Simulation summary

* epsilon-Ti2N [P42/mnm], +2.4% (100) biaxial strain: SG4 mean density of states in a window of roughly ±0.2 eV centred on E_F 0.503 states/eV per atom, E_strained − E_unstrained 15.34 meV/atom, average in-plane stress (tensile positive) 8.522 GPa
* Cu-Pd-Ni compound Cu5PdNi2 [I4/mmm]: rev-vdW-DF2 mean density of states in a window of roughly ±0.2 eV centred on E_F 0.708 states/eV per atom